| Crystal | Symmetry | Functional | Remark | Energy of formation [eV/atom] |
|---|---|---|---|---|
| Y<sub>2</sub>Al<sub>3</sub>BN<sub>6</sub> | P3m1 | GGA-PBE | - | -0.92 |
| CrTiCN | Cm | r2SCAN+rVV10 | doubtful: it includes the strain energy of another functional's geometry | -0.98 |
| ordered Na<sub>2</sub>Se<sub>0.25</sub>S<sub>0.75</sub> | Pm-3m | AM05 | - | -1.08 |
| LuRe6Sn6 | P6/mmm | GGA-PBEsol | - | 0.21 |
| SnMgO2 | P4mm | SevenNet-l3i5+D3(BJ) (machine-learned potential) | - | -1.80 |
| MgGeZnO<sub>3</sub> | P3m1 | GGA-PBE | doubtful: it includes the strain energy of another functional's geometry | -1.54 |
| DyCoSn | Pnma | GGA-PBE | - | -0.49 |
| Ba3ZrSn2O9 | P4/mmm | r²SCAN | doubtful: it includes the strain energy of another functional's geometry | -2.85 |
| CoPd<sub>3</sub>B<sub>2</sub> | Fmm2 | GGA-PBEsol | doubtful: it includes the strain energy of another functional's geometry | -0.09 |
| HfZrTi<sub>2</sub>O<sub>8</sub> | Pm | GGA-PBE | doubtful: it includes the strain energy of another functional's geometry | -3.21 |
| Sr<sub>2</sub>MnPtO<sub>6</sub> | P4/mmm | LDA | doubtful: it includes the strain energy of another functional's geometry | -2.10 |
| ordered ReS₀.₂₅Te₁.₇₅ | P3m1, no. 156 | LDA | doubtful: it includes the strain energy of another functional's geometry | 0.21 |
| CaBaSn<sub>2</sub>O<sub>6</sub> | P4/mmm | GGA-PBEsol | doubtful: it includes the strain energy of another functional's geometry | -2.24 |
| Hf<sub>2</sub>SnSiO<sub>8</sub> | I-4m2 | r²SCAN | - | -2.97 |
| aluminum tantalate | P-4m2 | r²SCAN | doubtful: it includes the strain energy of another functional's geometry | -2.96 |
| Hf<sub>2</sub>Ta<sub>3</sub>C<sub>5</sub> | R-3m | optB88-vdW | - | -0.87 |
| Ga2AlN3 | P63mc | optB88-vdW | - | -1.09 |
| CuAu<sub>2</sub>In<sub>3</sub> | P3m1 | PET-OMat-S (machine-learned potential) | doubtful: it relaxed to a cell whose proportions differ from the given one's by over 8% | -0.01 |
| WMoS4 | P-6m2 | optB88-vdW | - | -1.10 |
| Fe<sub>2</sub>CoMnB<sub>2</sub> | Fmm2 | LDA | - | -0.40 |
| Cu2AuCl3 | P-3m1 | r²SCAN | - | -0.27 |
| In3Ag5O4 | C2/m | GGA-PBEsol | - | -0.24 |
| Be<sub>2</sub>LuN<sub>2</sub>Cl | P-6m2 | GGA-PBE | - | -1.00 |
| LuIn<sub>2</sub>GaO<sub>6</sub> | P-6m2 | GGA-PBE | doubtful | -2.02 |